DFT-r2SCAN predicts that Ba2AlSi (P21/m) has a Ba 5p electron count per atom (filled states) of 6.0, a band center ε_5p − E$_F$ of occupied Ba states of -14.11 eV, an Al 3p electron count per atom (filled states) of 2.7, a band center ε_3p − E$_F$ of occupied Al states of -1.95 eV, a Si 3p electron count per atom (filled states) of 3.7 and a band center ε_3p − E$_F$ of occupied Si states of -1.81 eV.